Computed values

We ran r2SCAN+rVV10 on HfTiN2 (C2/m) and found that its density of states within about 0.4 eV of the Fermi energy is 0.377 states/eV per atom.
When Al4CuNbRuTi (P-4m2) (SL with (m, n) = (2, 2)) is calculated with GGA-PBEsol, the density of states within about 0.4 eV of the Fermi energy is 0.626 states/eV per atom.
We ran PBE+SOC on NbWMo6 (Pmmm) (1 + 1 superlattice) and found that its density of states within about 0.4 eV of the Fermi energy is 0.541 states/eV per atom.
When CoNi3Al8 (C2/m) is calculated with LDA, the density of states within about 0.4 eV of the Fermi energy is 0.476 states/eV per atom.
When ordered Hf0.5Zr0.5C (C2/m) is calculated with GGA-PBEsol, the density of states within about 0.4 eV of the Fermi energy is 0.156 states/eV per atom.
We ran LDA on LiMg (P-6m2) (SL with (m, n) = (3, 3)) and found that its density of states within about 0.4 eV of the Fermi energy is 0.426 states/eV per atom.
We ran GGA-PBE on O6RuSr2Ti (P4/mmm) (remark: doubtful) and found that its density of states within about 0.4 eV of the Fermi energy is 0.351 states/eV per atom.
When ordered TiTa0.5Nb0.5SiGe (Pmm2) (SL with (m, n) = (1, 1)) is calculated with LDA, the density of states within about 0.4 eV of the Fermi energy is 0.560 states/eV per atom.